Crystal, Symmetry, Case, Method, Remark, γ_surf [J m⁻²]
CaCo2Ge2, I4/mmm, (103) face, r2SCAN, -, 1.16
Ge2IrSi21O48, C2, (201) face, r2SCAN, may be polar, 1.26
Sc4C, P-3m1, (01-14) face, r2SCAN+rVV10, -, 1.36
Pt2MnSi, Pnma, (001) face, r2SCAN, -, 1.47
Zr2Nb2C3, C2/m, (101) face, r2SCAN, -, 2.14
Y6Bi17VO36, P1, (210) face, r2SCAN, perhaps lowered by a distortion, 0.45
L21 Co2TaAl, -, (211) face, r2SCAN, -, 3.13
niobium-germanium (Nb3Ge), P42/n, (110) face, r2SCAN+rVV10, -, 2.18